gas-phase reaction Rh(hfac)(cod) → Rh(cod) + hfac, cod: 1,5-cyclooctadiene, hfac: hexafluoroacetylacetonato
functional: a collision-limit estimate on ωB97M-V//PBE0-D3(BJ)
remark: not checked against measurements
log10(k∞,max/s⁻¹) at 200 °C: -28.5
log10(k∞,max/s⁻¹) at 300 °C: -19.6
log10(k∞,max/s⁻¹) at 400 °C: -13.4

freestanding Hf$_{0.5}$Zr$_{0.5}$O$_{2}$ membrane with ($\bar{1}$11) faces and 8 cation layers, derived from the monoclinic P21/c polymorph, alternating Hf/Zr layers, 4 substitution(s) of 2 F for one O per 44 Å² cell on each side
functional: r2SCAN+rVV10
remark: not checked against measurements
eff. coordination no., cation layer 7 from the higher-vacuum-level side: 6.8
eff. coordination no., cation layer 8 from the higher-vacuum-level side: 6.7

In-Ga-Zn oxide (amorphous, 3:1:2 metal atomic ratio), O atom (bonded to 1 In and 2 Ga; 3.96 Å from the defect) at an O vacancy holding one H (charge +1; as H on metal; the missing O was bonded to 3 In; nearest metals In at 2.1 Å, In at 2.2 Å, In at 2.6 Å, Zn at 3.3 Å and Zn at 3.5 Å)
functional: r²SCAN
remark: such values missed their lab check; a learned potential made the glass
¹⁷O quadrupole coupling C_Q (eQV_zz/h): 5.79 MHz
η$_{Q}$: 0.36

dissociation of adsorbed AlHF$_{2}$ into adsorbed AlF$_{2}$ and H on the Al/Co-terminated CoAl(110) surface
functional: optB88-vdW//rev-vdW-DF2
remark: this method puts whole depositions too far uphill
reaction energy for separately adsorbed reactants and products: -0.03 eV